Calculated properties

CuAl3 (space group P4/mmm), (110) surface, 5.9 Å film | PBE (remark: doubtful: it includes the strain energy of another functional's geometry) | surface formation energy: 1.12 J m-2
AuCu2Sn (space group Ama2), (100) surface, 6.5 Å film | PET-OMAD-S (machine-learned potential) | surface formation energy: 0.97 J m-2
TiVGe$_2$Si$_2$ (space group C2), (100) face, 4.2 Å thick | r2SCAN (remark: doubtful: it includes the strain energy of another functional's geometry) | surface formation energy: 1.42 J m-2
Ru$_2$GaP (space group P2$_1$), (100) face, 14.1 Å thick | r2SCAN | surface formation energy: 2.13 J m-2
CoNiSi$_4$ (space group P4/mmm), (101) face, 6.2 Å thick | PET-OMat-S (machine-learned potential) | surface formation energy: 1.29 J m-2
RuCuAl (space group F-43m), (110) surface, 6.0 Å film | PBEsol | surface formation energy: 1.59 J m-2
TaAg (space group P4/nmm), (001) face, 12.1 Å thick | r2SCAN | surface formation energy: 4.11 J m-2
Al$_5$P$_3$As$_2$ (space group R3m), (11$\bar{2}$0) face, 7.9 Å thick | PBE (remark: doubtful: it includes the strain energy of another functional's geometry) | surface formation energy: 0.81 J m-2
hcp elemental silver, (11$\bar{2}$0) face, 5.7 Å thick | PET-OMat-S (machine-learned potential) | surface formation energy: 0.83 J m-2 [experiment: Ag (Fm-3m): mean surface energy 1.14 J/m² (crystal-vapour)]
Sc$_4$InN$_5$ (space group I4/mmm), (110) face, 6.8 Å thick | r²SCAN+D3(BJ)-ATM | surface formation energy: 1.46 J m-2
MgFeB$_4$ (space group P6/mmm), (11$\bar{2}$0) face, 9.0 Å thick | PBEsol (remark: doubtful: it includes the strain energy of another functional's geometry) | surface formation energy: 1.98 J m-2
HfCoNiSi$_2$ (space group I$\bar{4}$m2), (100) face, 7.4 Å thick | PBEsol | surface formation energy: 2.59 J m-2
B2 CoFe, (110) face, 11.9 Å thick | PBEsol | surface formation energy: 2.62 J m-2
rocksalt titanium mononitride (space group Fm$\bar{3}$m), (110) face, 8.9 Å thick | rev-vdW-DF2 (remark: doubtful: it includes the strain energy of another functional's geometry) | surface formation energy: 3.01 J m-2
In2O3 (space group P3121), (0001) surface, 7.4 Å film | PBEsol | surface formation energy: 1.30 J m-2
NbP$_2$ (niobium diphosphide) (space group C2/m), (100) face, 3.9 Å thick | r2SCAN | surface formation energy: 2.13 J m-2